crystal  symmetry  case  method  remark  result  experiment
GaAl₇As₄Sb₄  R3  neutral Ga on the As site (next to 3 Al and 1 Ga), vs. pure elements, 32 atoms/cell  DFT (r2SCAN)  -  defect formation enthalpy ΔH_f 1.67 eV  -
CaSb2O4  C2/m  neutral H interstitial, 28-atom cell  r2SCAN+D3(BJ)  -  maximum atom-resolved spin moment 0.093 μ_B  -
Cu5S4  I-42m  neutral Cu vacancy (site 1 of 3), 36-atom cell, Cu-rich  DFT (r2SCAN)  doubtful: it includes the strain energy of another functional's geometry  defect formation enthalpy ΔH_f 0.15 eV  -
Nb2WTiSi4  Pmm2  Ta substituting for W, 1 in 4  DFT (r2SCAN)  -  D(E) averaged from about 0.4 eV below to about 0.4 eV above E_F 0.462 states/eV per atom  -
In₆Ga₂PtO₈  Fm3̄m  Pb at the Ga position, site fraction 1/4  DFT-PBEsol  -  net spin magnetisation per cell 0.993 μ_B; maximum atom-resolved spin moment 0.044 μ_B  -
HfTa₂Mn₃(110) surface  P4/mmm  film 4.3 angstroms in thickness  DFT (r2SCAN)  -  workfunction 4.46 eV  -
HfTiNi₂Si₈  P1  neutral Ni-site vacancy (5-fold site), vs. pure elements, 36 atoms/cell  r2SCAN+rVV10  -  defect formation enthalpy ΔH_f 1.31 eV  -
LaGaSe₂  C2  neutral Se on the Ga site, vs. pure elements, 32 atoms/cell  PET-OMat-S (machine-learned potential)  -  defect formation enthalpy ΔH_f 1.29 eV  -
InAl₄As₂Sb₃  Cm  neutral In on the As site (site 2 of 2), vs. pure elements, 30 atoms/cell  PBEsol+D3(BJ)  doubtful: it includes the strain energy of another functional's geometry  defect formation enthalpy ΔH_f 2.78 eV  -
MgVO₃  Cmcm  -  DFT (LDA)  -  maximum atom-resolved spin moment 1.108 μ_B  -
double perovskite Ca₂CrSbO₆(010) surface  -  film 11.0 angstroms in thickness  HSE12s  -  maximum atom-resolved spin moment 2.572 μ_B  -
Zr₃ZnIn₂(110) surface  P4/mmm  film 8.7 angstroms in thickness  MACE-MPA-0 (machine-learned potential)  -  surface formation energy 1.32 J/m^2  -
TlNbOBr₄  C2  2D sheet, 1-layer slab  hybrid DFT (HSE06)  -  E_vac − E_VBM 7.21 eV  -
Mg5Bi  R32  (10-10) surface, 6.4 Å film  r2SCAN+D3(BJ)-ATM  doubtful: it includes the strain energy of another functional's geometry  surface formation energy 0.68 J/m^2  -
zinc-blende ZnSe  -  Sn at the Se position, site fraction 1/16  hybrid DFT (HSE06)  -  calculated E_gap (HOMO-LUMO) 0.000 eV  -
Ti₃AuN₂  P6₃/mmc  neutral Au-site vacancy, supercell of 48 atoms  hybrid DFT (HSE06)  -  D(E) averaged from about 0.4 eV below to about 0.4 eV above E_F 0.416 states/eV per atom  -
bismuth orthoniobate  C2/c  -  hybrid DFT (HSE06)  -  lattice parameter along the a axis 7.140 Å; length of lattice vector b 11.24 Å; c-axis lattice parameter 5.080 Å; density 7.745 g/cm³; average nearest-neighbor distance 1.966 Å; interaxial angle β in the conventional cell 129.7 deg  BiNbO4 (phase not stated): density 7.297 g/cm³ (from XRD lattice parameters)
VAl12  Im-3  (001) surface, 3.8 Å film  DFT-PBEsol  -  workfunction 4.19 eV  -
Sr₂CaPt₇Al₂  C2/m  Ge at the Al position, site fraction 1/6  DFT (r2SCAN)  -  lattice parameter along the a axis 9.691 Å; length of lattice vector b 5.595 Å; c-axis lattice parameter 8.988 Å; average distance from the impurity site to the 6 nearest atoms 2.495 Å; atomic volume change ΔΩ/Ω_0 0.172 %  -
NaBa3Ta2O9  P-3m1  neutral Ba vacancy (site 2 of 2), 45-atom cell  DFT (r2SCAN)  -  mean outward relaxation of the nearest neighbours around the defect 0.124 Å; largest host-atom relaxation distance 0.171 Å  -
TiNbRu6  P4/mmm  -  DFT-PBEsol  -  D(E) averaged from about 0.4 eV below to about 0.4 eV above E_F 1.165 states/eV per atom  -
SrThCl₆(101̄0) surface  R3̄  film 9.8 angstroms in thickness  SOGGA  -  electron affinity χ 4.02 eV  -
SbVO₄  I4₁md  neutral O-site vacancy (next to 1 Sb and 2 V), supercell of 24 atoms  DFT-PBEsol  doubtful: the moment doesn't fit the electron count, so bands are partly filled on this k-mesh  D(E) averaged from about 0.4 eV below to about 0.4 eV above E_F 0.353 states/eV per atom; spin polarization near the Fermi level 72.71 %; net spin magnetisation per cell 6.276 μ_B; maximum atom-resolved spin moment 1.483 μ_B  -
Sc3Sn3Si2  P-62m  -  DFT (r2SCAN)  -  D(E) averaged from about 0.4 eV below to about 0.4 eV above E_F 0.544 states/eV per atom  -
ZrSnS₄  -  2D sheet  MS-B86bl  -  electron affinity χ 6.04 eV  -
CsInBr₂  C2/c  -  optB86b-vdW  doubtful: it includes the strain energy of another functional's geometry  ΔH_f -1.45 eV/atom  -
TaRuO₄(110) surface  I4₁md  film 4.8 angstroms in thickness  PBEsol+DMFT  -  largest screened d-shell local moment in the paramagnetic phase 0.850 μ_B; largest equal-time local magnetic moment of any d shell 1.437 μ_B  -
Mn₃Ni₂(001) surface  P4/mmm  film 7.6 angstroms in thickness  DFT (r2SCAN)  -  total magnetic moment per atom 2.59 μB/atom  -
Cd₃Hg₄STe₆  P1  In at the Hg position (site 2 of 4), site fraction 1/8  r2SCAN+D3(BJ)-ATM+SOC  doubtful: it includes the strain energy of another functional's geometry  substitution energy E_sub 0.14 eV  -
AuCu₅(100) surface  Cmmm  film 9.2 angstroms in thickness  hybrid DFT (HSE06)  doubtful: the k-mesh, or the interpolation on it, may be too coarse  workfunction 4.40 eV  -
In₃AlP₂Sb₂  Fmm2  neutral In on the Al site, supercell of 32 atoms  r2SCAN-L  -  calculated largest gap near E_F 0.268 eV; calculated E_gap (HOMO-LUMO) 0.268 eV  -
Ca₃La₂  R3̄m  neutral H at an interstitial site, supercell of 35 atoms  DFT (r2SCAN)  -  largest host-atom relaxation distance 0.181 Å  -